DFT results

NiSi in Pnma, H-O pair (interstitial H and O off-centre on a vacant Ni site), MnP type structure, 96-site supercell, 2.32 Å apart, sharing no host neighbours, H beside 1 Ni and 1 Si, O beside 3 Si by PBEsol on rescaled r2SCAN geometries (remark: not checked against measurements; may include binding to the vacancy beside O) -> binding energy (positive if they attract) 0.356 eV
single Au atom on freestanding 1H-phase MoTe2 monolayer with two Te vacancies on opposite faces at nearest sites by RPBE on r2SCAN+rVV10 geometries (remark: the same calculation in r2SCAN+rVV10 missed its lab check; at its deepest site the atom has taken the place of one Mo, which it pushed off) -> binding energy (at its deepest site, against the free atom, positive if bound) 1.74 eV, energy relative to an adatom on the pristine sheet (at its deepest site) -1.10 eV
one Na atom on free-standing pristine graphene, at 2% biaxial tension by rev-vdW-DF2 on r2SCAN+rVV10 geometries (remark: the same calculation in r2SCAN+rVV10 missed its lab check; may not be converged) -> binding energy (at its deepest site, against the free atom, positive if bound) 0.91 eV, energy relative to the free atom (at the transition state for passing through) 11.90 eV
Co in Fm-3m, C-H pair (interstitial C and interstitial H), 108-site supercell, 4.31 Å apart, sharing no host neighbours, C beside 6 Co, H beside 6 Co by DFT-r2SCAN (remark: not checked against measurements; r2SCAN overstates cobalt's moment) -> binding energy (positive if they attract) 0.005 eV
hexagonal ruthenium metal (Ru) in P63/mmc, interstitial-interstitial B–N complex, 96-atom host supercell by PBEsol on rescaled r2SCAN geometries (remark: not checked against measurements; may not be converged with the cell's size; may not be converged with the k-mesh) -> binding energy (of the most stable configuration found, positive if they attract) 0.024 eV
individual Sr atom on a free-standing 1H-WS2 monolayer in which O occupies one S site of the upper S plane by HSE06+rVV10 on r2SCAN+rVV10 geometries (remark: the same calculation in r2SCAN+rVV10 missed its lab check) -> binding energy (at its deepest site, against the free atom, positive if bound) 1.78 eV, energy relative to the free atom (at the transition state for passing through) 7.28 eV, energy relative to an adatom on the pristine sheet (at its deepest site) -0.74 eV, energy relative to an adatom on the pristine sheet (at the transition state for passing through) 8.33 eV
cubic aluminum (Al) in Fm-3m, defect pair of interstitial oxygen and off-center fluorine substituting for aluminum, 108-site supercell, F–O distance 2.67 Å, no shared host neighbors, F coordinated by 3 Al and O by 3 Al by PBEsol on rescaled r2SCAN geometries (remark: not checked against measurements; may include binding to the vacancy beside F; the interaction reaches far, so further shells and periodic images may matter) -> binding energy (positive if they attract) 0.189 eV
cubic molybdenum (Mo) in Im-3m, pair of substitutional tungsten (replacing molybdenum) and interstitial oxygen atoms, cell with 108 lattice sites, defect–defect distance 3.79 Å, 1 bridging host atom, O 4-fold coordinated to Mo by DFT-r2SCAN (remark: not checked against measurements) -> binding energy (positive if they attract) -0.018 eV
isolated C atom on suspended pristine monolayer h-BN by RPBE-D3(0) on r2SCAN+rVV10 geometries (remark: barely checked against measurements; a lower state that displaces an atom of the sheet isn't counted) -> binding energy (at its deepest site, against the free atom, positive if bound) 1.03 eV
cubic copper (Cu) in Fm-3m, pair of substitutional Mg and P atoms on the Cu sublattice, 108-site cell, d_pair = 2.67 Å, site-to-site distance 2.53 Å, 4 host neighbors in common by PBEsol on rescaled r2SCAN geometries (remark: the same calculation in r2SCAN missed its lab check on indium's pairs in Cu and Ag) -> binding energy (positive if they attract) 0.032 eV
tetragonal copper dialuminide (CuAl2) in I4/mcm, pair of substitutional silicon (replacing copper) and interstitial carbon atoms, θ phase, 96-atom host supercell by RPBE on rescaled r2SCAN geometries (remark: not checked against measurements; the lone Si has another site of nearly the same energy; may not be converged with the k-mesh) -> binding energy (of the most stable configuration found, positive if they attract) -0.007 eV